crystal & space group & case & theory & remark & result & measured \\
\hline
orthorhombic lanthanum nickel dicarbide & Amm2, #38 & r2SCAN structure, axes a < b < c & LAK & - & ballistic conductance per area (across the (001) plane) 0.321 ×10¹⁵ S/m²; ballistic conductance per area (across the (100) plane) 0.539 ×10¹⁵ S/m²; ballistic conductance per area (across the (010) plane) 0.415 ×10¹⁵ S/m²; ballistic conductance per area (across the (110) plane) 0.499 ×10¹⁵ S/m²; ballistic conductance per area (across the (101) plane) 0.501 ×10¹⁵ S/m²; ballistic conductance per area (across the (011) plane) 0.376 ×10¹⁵ S/m² & - \\
cubic yttrium(III) oxide & - & F$_{i}$ & HSE06 hybrid DFT & the guest may have taken a host atom's site & distance from the F atom to its nearest neighbour, Y (charge +1) 2.31 Å & - \\
reaction AlH(Cp)* → AlH* + (Cp)* on Al-terminated RuAl(100) & - & - & rev-vdW-DF2 & DFT didn't follow the whole path & Al-C distance in the transition state (breaking bond) 2.52 Å; magnitude of the transition state's imaginary frequency (rigid slab) 68 cm-1; net Bader charge on the adsorbate in the transition state -0.97 e; zero-point correction to the forward barrier -0.06 eV & - \\
polar orthorhombic (Pca21) Hf0.5Zr0.5O2 with Ge on 9.38% of the cation sites & - & stress-free, one quasi-random Zr15Hf14Ge3O64 cell, uniform polarization reversal with oxygen crossing the cation planes, through Pbcm & HSE06 on r2SCAN+rVV10 geometries & not checked against measurements & switching barrier 214.2 meV per formula unit & - \\
Si_Nb in NbSi$_2$(10$\bar{1}$2) (Si termination, depth 0.7 Å) & - & - & rev-vdW-DF2 & this method missed its lab check on pure metals; metastable, as a structure with a displaced host atom lies lower & substitution energy (Si taken from solid Si, Nb returned to solid Nb) 2.52 eV; segregation energy (from the like site 4.1 Å deep, negative if this site is favored) -1.45 eV & - \\
C$_2$H$_4$ on OH-terminated 4H-SiC(0001), all top-layer Si dangling bonds capped by OH & - & coverage 1.02 per nm², intact & r2SCAN+rVV10 & an idealized termination & net Bader charge on the adsorbate 0.01 e; vacuum level shift on adsorption -0.03 eV & - \\
amorphous SiO$_2$ with a surface OH density of 4.1 nm⁻² & - & etch step (*O)2SiF2 + CHF3(g) → (*O)SiF3 + *OCHF2 (CHF3 breaking the Si-O back bond; once the site has reacted with 1 HF), at the Si that starts bonded to F at 1.57, F at 1.58, O at 1.60 and O at 1.61 Å, whose 1.61 Å bond breaks, 1.45 nm² cell & rev-vdW-DF2//r2SCAN+rVV10 & not checked against measurements; one patch of a glass that a learned potential made; one site of one small amorphous model; the surface is metastable, as it has a lower form & adsorption energy before reaction (negative if bound) -0.35 eV; reaction energy (from the separated reactants to the product) -0.34 eV; reaction energy (from the separated reactants to the product, at the best site found) -0.53 eV & - \\
one Ti atom on a free-standing trigonal-prismatic (1H) MoS$_2$ monolayer with two adjacent S top-bottom pairs missing & - & at the transition state for passing through & r2SCAN+rVV10 & - & distance from the sheet's mid-plane 0.56 Å; Bader charge of Ti 1.29 e; Hirshfeld moment of Ti 0.00 μB; net spin moment 0 μB; shortest Ti-S distance 2.38 Å; shortest Ti-Mo distance 2.46 Å & - \\
Zr-doped SnO$_2$ (P42/mnm, 6.25% of Sn sites substituted, 1.7×10²¹ cm⁻³) & - & periodic array of neutral dopants, at the undoped r2SCAN lattice, site symmetry mmm & r2SCAN meta-GGA & not checked against measurements & mean nearest-neighbor distance of Zr 2.090 Å; shortest nearest-neighbor distance of Zr 2.087 Å; longest nearest-neighbor distance of Zr 2.092 Å; displacement of Zr from the lattice site 0.00 Å; mean nearest-neighbor distance of the replaced atom in the undoped host 2.064 Å & - \\
bare Pt(111) & - & one impact of a neutral 6.8 eV Xe atom, incident at 45° from the normal, on a line that passes 0.70 Å from Pt at the top and 1.57 Å from Pt at the top, slab at 0 K & r2SCAN molecular dynamics & one trajectory, not a mean & greatest depth of the Xe (below the host's highest atom, negative above it) -1.77 Å; closest approach of the projectile to any Pt atom 2.17 Å; greatest recoil energy of any of the slab's Pt atoms 1.78 eV & - \\
Ge-doped ZrO$_2$ in the polar Pca2₁ phase, 12.5% of cation sites, with the dopants aggregated on neighbouring sites & - & stress-free, Zr28Ge4O64 cell & HSE06 hybrid DFT & not checked against measurements; uncertain, as one strain is very soft & Hill bulk modulus 175 GPa; Hill shear modulus 80 GPa & - \\
Si(100)-(2×1), with one H on each dimer atom & - & etch step (*O)(*Si)(*SiH)SiF + HF(g) + H2O(g) → (*O)(*SiH)SiF2 + *SiH + H2O(g) (HF breaking the Si-Si back bond, with H2O as the proton's relay; O inserted in one of its back bonds), 1.18 nm² cell & rev-vdW-DF2//r2SCAN+rVV10 & r2SCAN+rVV10 missed its lab check on barriers; a higher saddle may lie on the way; the saddle covers only a later part of the step; the saddle covers only part of the step & reverse barrier (from the adsorbed products) 1.75 eV & - \\
atomic B on the Si-terminated tetragonal MoSi2(112) surface & - & 1.2 B atoms/nm², most stable site & RPBE on rescaled rev-vdW-DF2 geometries & the same calculation in rev-vdW-DF2 missed its lab check on pure metals & adsorption energy (B taken from gaseous BH3 minus 3/2 H2, negative if exothermic) 0.35 eV & - \\
amorphous In-Ga-Zn oxide (In:Ga:Zn = 1:1:4) & - & In atom (neighbours O at 2.07, 2.08, 2.18, 2.19 and 2.23 Å; nearest metal Zn at 2.98 Å; 4.87 Å from the defect) at an O vacancy (charge +1; the missing O was bonded to 4 Zn; nearest metals Zn at 2.0 Å, Zn at 2.1 Å, Zn at 2.2 Å, Zn at 3.2 Å and Zn at 3.3 Å) & r2SCAN meta-GGA & not checked against measurements; a learned potential made the glass; this method's Ga and In couplings were 30 to 70% too small in two measured radicals; the isotropic part lacks core polarization; this form is never the stable one in HSE06 & isotropic ¹¹⁵In hyperfine coupling 71.3 MHz; principal ¹¹⁵In hyperfine value (smallest in size) 69.6 MHz; principal ¹¹⁵In hyperfine value (middle in size) 69.9 MHz; principal ¹¹⁵In hyperfine value (largest in size) 74.4 MHz & - \\
gas-phase reaction Hf(CH3)2Cp2 + Si(OH)(CH3)(OSiH3)2 → Hf(OSi(CH3)(OSiH3)2)(CH3)Cp2 + CH4 & - & second reactant: a molecular model of a silanol beside a methyl; surface modeled: a low-k organosilicate & transition-state theory with Eckart tunneling on r2SCAN-D4//ωB97X-D3(BJ) & not checked against measurements; overstated, as the saddle lies below the reactants & log10 of the rate constant in cm³ molecule⁻¹ s⁻¹ (100 °C, high-pressure limit) -18.5; log10 of the rate constant in cm³ molecule⁻¹ s⁻¹ (200 °C, high-pressure limit) -18.5; log10 of the rate constant in cm³ molecule⁻¹ s⁻¹ (300 °C, high-pressure limit) -18.5; log10 of the rate constant in cm³ molecule⁻¹ s⁻¹ (400 °C, high-pressure limit) -18.4 & - \\
a rearranged form of fluorinated monoclinic ZrO2(-111), with F, after replacing 3.0 O per nm² by 2 F each & - & 1.33 nm² cell & r2SCAN+rVV10 & a rebuilt layer, which a real surface needn't reach; from a provisional projection & mean ICOHP of the intact back bonds to F before the modification (lifted surface Zr bonded to 3 F of the added atoms) -3.48 eV; mean ICOHP of the intact back bonds to F after the modification (lifted surface Zr bonded to 3 F of the added atoms) -3.63 eV & - \\
amorphous Ga-Zn mixed oxide with a molar Ga-to-Zn ratio of 2:1 & - & Ga atom (neighbours O at 1.86, 1.88, 1.93 and 1.97 Å; nearest metal Ga at 2.77 Å; 2.04 Å from the defect) at an O vacancy (charge +1; the missing O was bonded to 2 Ga and 2 Zn; nearest metals Ga at 1.8 Å, Ga at 2.0 Å, Zn at 2.5 Å, Zn at 2.5 Å and Zn at 2.8 Å) & LAK on r2SCAN geometries & not checked against measurements; a learned potential made the glass; the isotropic part lacks core polarization; this form is never the stable one in HSE06 & isotropic ⁶⁹Ga hyperfine coupling 691 MHz; principal ⁶⁹Ga hyperfine value (smallest in size) 661 MHz; principal ⁶⁹Ga hyperfine value (middle in size) 661 MHz; principal ⁶⁹Ga hyperfine value (largest in size) 751 MHz & - \\
surface reaction Ta(NH$_3$)Br(a) → Ta(NH$_2$)Br(a) + H(a) on the N termination of ε-TaN(10$\bar{1}$1) & - & - & harmonic transition-state theory on r2SCAN+rVV10//rev-vdW-DF2 & the same calculation in rev-vdW-DF2 missed its lab check on barriers & log10 of the forward rate constant in s⁻¹ (200 °C) 7.4; log10 of the forward rate constant in s⁻¹ (300 °C) 8.2; log10 of the forward rate constant in s⁻¹ (400 °C) 8.8; log10 of the backward rate constant in s⁻¹ (300 °C, per site at unit coverages) -6.0 & - \\
amorphous InGaZnO4 & - & O atom (bonded to 2 In, 1 Ga and 1 Zn; 3.49 Å from the defect) at interstitial H (charge -1; as a hydroxyl; nearest metals Ga at 2.5 Å, In at 2.6 Å, Zn at 2.8 Å, Zn at 2.9 Å and In at 3.1 Å) & LAK on r2SCAN geometries & such values missed their lab check; a learned potential made the glass; it may ionize in a larger cell; metals trap two of the electrons, and in HSE06 such forms are almost never as stable as charge +1 & quadrupole coupling C_Q of ¹⁷O -2.02 MHz & - \\
otherwise Cl-terminated Ge(001)-(2×1) & - & reaction SiH4(g) → SiH3* + H* (dissociative adsorption) at the two atoms of one dimer (bare Ge and bare Ge), 2.56 nm² cell & transition-state theory on RPBE//r2SCAN+rVV10 & r2SCAN+rVV10 missed its lab check on barriers & log10 of the rate of crossing the barrier in s⁻¹ (from the gas at 1 Torr, per free site, 300 °C) -3.0; log10 of the rate of crossing the barrier in s⁻¹ (from the gas at 1 Torr, per free site, 400 °C) -2.0; log10 of the rate of crossing the barrier in s⁻¹ (from the gas at 1 Torr, per free site, 500 °C) -1.3 & - \\
amorphous Ga-Zn mixed oxide with a molar Ga-to-Zn ratio of 1:1 & - & Zn atom (neighbours O at 1.98, 2.04 and 2.09 Å; H at 1.68 Å; nearest metal Zn at 2.98 Å; 1.6 Å from the defect) at an O vacancy holding one H (charge +1; as H on metal; the missing O was bonded to 2 Ga and 2 Zn; nearest metals Zn at 1.6 Å, Zn at 1.9 Å, Ga at 3.1 Å, Zn at 3.1 Å and Ga at 3.2 Å) & LAK on r2SCAN geometries & such values missed their lab check; a learned potential made the glass; includes a lasting rearrangement of the glass & quadrupole coupling C_Q of ⁶⁷Zn 8.2 MHz; field-gradient asymmetry η 0.24 & - \\
decomposition of surface-bound RuF$_2$ to surface-bound RuF and fluorine adatom on Ru(0001) & - & - & optB88-vdW//rev-vdW-DF2 & this method puts whole depositions too far uphill & reaction energy (each species adsorbed separately) -0.41 eV & - \\
zinc-blende indium(III) arsenide & F$\bar{4}$3m, #216 & Sn$_{As}$, charge -1, no free-carrier scattering, 1e20 defects/cm³ & PBEsol (partly with r2SCAN force constants) + T-matrix and Boltzmann transport & the same calculation in r2SCAN missed its lab check on dopants that give free carriers; the defect's scattering is probably a little low; the host's gap nearly or wholly closes in this functional & mean phonon-defect scattering rate (0.5 THz) 0.077 ns⁻¹; mean phonon-defect scattering rate (1 THz) 6.3 ns⁻¹; mean phonon-defect scattering rate (1.5 THz) 53 ns⁻¹; mean phonon-defect scattering rate (2 THz) 45 ns⁻¹ & - \\
gas-phase reaction Hf(NMe2)4 + HF → HfF(NMe2)3 + HNMe2 & - & - & CCSD(T)//PBE0-D3(BJ) & not checked against measurements & reaction enthalpy at 298 K -114.2 kJ/mol & - \\
cubic metallic rhodium & Fm$\bar{3}$m, #225 & hop of a single Nb impurity into an adjacent Rh vacancy, 2.69 Å jump with fractional vector 0, 0.5, 0.5 & RPBE & not checked against measurements & energy barrier 1.45 eV & - \\
C$_4$H$_4$O$_6$²⁻(aq) & - & singlet, protonated at alcohol O ×2; ligand, in any protonation state: L-tartrate & B3LYP-D4/C-PCM with 12 explicit outer waters & - & mean number of hydrogen bonds donated to the outer waters 0.0; mean number of hydrogen bonds accepted from the outer waters 9.3 & - \\
*Al(C$_2$H$_5$)$_3$Cl → *Al(C$_2$H$_5$)$_3$ + *Cl on the Al/Rh-terminated RhAl(110) facet & - & - & rev-vdW-DF2 & the barrier may be too low, as DFT didn't follow the whole path & Al-Cl distance in the transition state (breaking bond) 3.24 Å; magnitude of the transition state's imaginary frequency (rigid slab) 33 cm-1; net Bader charge on the adsorbate in the transition state -0.68 e; zero-point correction to the forward barrier -0.09 eV & - \\
Y-substituted wurtzite Al$_{0.83}$Sc$_{0.17}$N (4.17% cation-site substitution) & - & stress-free, one quasi-random Al38Sc8Y2N48 cell & r2SCAN+rVV10 & - & longitudinal sound speed along c at open circuit 9.52 km/s & - \\
cubic tantalum metal & Im$\bar{3}$m, #229 & (310) face, unreconstructed, vicinal to (110) & LDA on rescaled PBEsol geometries & not checked against measurements & work function 4.11 eV & Ta (Im-3m): work function = 4.2 eV (approximate value) \\
wurtzite gallium(III) nitride & - & nearest-neighbor H$_{i}$–F$_{i}$ pair, charge 0, atom: F with 3 Ga at 1.94 to 2.15 Å and 5 N at 2.31 to 2.43 Å, part of the defect & r2SCAN ΔSCF & such values missed their lab check, which had only other elements & core-level F 1s binding-energy shift (relative to F on N's site at charge +2) -3.00 eV; initial-state part of the F 1s shift (relative to F on N's site at charge +2) -3.44 eV; final-state (screening) part of the F 1s shift (relative to F on N's site at charge +2) 0.44 eV & - \\
In-Ga-Zn oxide (amorphous, 1:3:2 metal atomic ratio) & - & Zn atom (neighbours O at 2.01, 2.02, 2.09 and 2.10 Å; H at 1.94 Å; nearest metal Ga at 2.89 Å; 1.94 Å from the defect) at interstitial H (charge 0; as H on metal; nearest metals Zn at 1.9 Å, In at 2.2 Å, Ga at 2.2 Å, Ga at 3.1 Å and Ga at 3.3 Å) & r2SCAN meta-GGA & a learned potential made the glass; the structure isn't a minimum in HSE06; this form is never the stable one in HSE06 & net s spin on the atom (in its PAW sphere) -0.004 electrons; net p spin on the atom (in its PAW sphere) 0.001 electrons; net d spin on the atom (in its PAW sphere) 0.025 electrons & - \\
cubic cobalt monosilicide & P2$_1$3, #198 & vacancies created by randomly removing Co atoms, 6.2 per 100 lattice sites, or 12% of the Co sites & r2SCAN on PBEsol geometries & - & rough share of the projected density of states at the Fermi level (on Co) 92 %; rough share of the projected density of states at the Fermi level (on Si) 8 % & - \\